When interstitial H in amorphous In-Ga-Zn oxide (In:Ga:Zn = 1:4:1) (mean over sites) is calculated with HISS (remark: a learned potential made the glass; not checked against measurements; some of its traps are shallow in r2SCAN, and may ionise in a larger cell), the energy difference at charge -1 (hydroxyl next to two trapped electrons minus hydride) is -0.23 eV.